DFT results

- α-cristobalite SiO2(101) with 4.9 single silanols per nm², band of the O-H stretch of OH bonded to In (2 modes per cell) at the reacting site before the step In-O-H* + HfCl4 → In-O-HfCl3* + HCl (earlier: InMe3 binds at O-H and loses Me as CH4, then H2O replaces the grafted group's Me with OH, releasing CH4 (twice)), 1.6 nm² cell: PBEsol (remark: not checked against measurements) IR intensity per cell from the dynamic dipole normal to the surface 21 km/mol
- β-Si3N4(0001) with 6.0 NH2 and 6.0 NH per nm², band of the bend of NH bonded to two Si (the lower in wavenumber of 2 such; one mode per cell) at the reacting site before the step N-H* + N-Hf(NH2)3* → (N)2Hf(NH2)2* + NH3 (earlier: HfCl4 binds at N-H and loses Cl as HCl, then NH3 replaces the grafted group's Cl with NH2, releasing HCl (three times)), 1.5 nm² cell: r2SCAN+rVV10 (remark: not checked against measurements) IR intensity per cell from the dynamic dipole normal to the surface 1.4 km/mol
- otherwise hydrogen-terminated Si(110) surface, band of the antisymmetric deformation of GeH3 bonded to Ge (2 modes per cell) at the reacting site after the step GeH4(g) → GeH3* + H* (at two bonded surface atoms (bare Ge and bare Ge)), 1.3 nm² per periodic cell: rev-vdW-DF2 (remark: not checked against measurements; the product may have lower forms) IR intensity per cell from the dynamic dipole normal to the surface 2.4 km/mol